CaMg<sub>2</sub>As<sub>2</sub> (space group P-3m1, #164), under an applied pressure of 1 GPa by PBEsol → ε<sub>s</sub> 15.3